DFT results

At the HSE06+D3(BJ) level, a two-dimensional (2D) nanosheet of Al$_6$S$_2$Se$_3$Te (remark: doubtful: it includes the strain energy of another functional's geometry) shows a ΔE$_{mix}$ vs. isostructural 2D Al$_2$TeSe and 2D Al$_2$SSe of -10.91 meV/atom.